Crystal & Symmetry & Method & Frequency of the highest polar LO mode [1/cm] \\
\hline
RhCoSrO$_{6}$ & P1, triclinic & r²SCAN+U and HSE06 & 685 \\
chalcopyrite MgSiN2 & I-42d & r²SCAN & 1014 \\